DFT results

- Co3PdNi2 in P4/mmm, (110) surface, 5.3 Å film: PBEsol theoretical band gap Eg 0.00 eV
- Sr2PtCu3As4 in P-4m2: PBEsol electronic density of states near the Fermi level (within about 0.4 eV) 0.384 states/eV per atom
- Sn2ZrS6 in P-31m: r2SCAN+D3(BJ) theoretical band gap Eg 0.85 eV
- PtHfSi in P2_1/m: HSE06 electronic density of states near the Fermi level (within about 0.4 eV) 0.182 states/eV per atom
- D019 Ir3Mo, Cu_Ir, substituted fraction x = 1/18: N12 electronic density of states near the Fermi level (within about 0.4 eV) 0.688 states/eV per atom
- Rb2TiCl4Br2 in I4/mmm, Se substituting for Cl, 1 in 16: PBEsol M_tot per cell 1 μB, highest spin moment of any atom 0.454 μB
- AgPd14Mn in P4/mmm, O_i⁰, 32-atom simulation cell: HISS M_tot per cell 13.04 μB, highest spin moment of any atom 4.470 μB
- GaZn2Ti3 in P4/mmm: v2-sregTM electronic density of states near the Fermi level (within about 0.2 eV) 0.966 states/eV per atom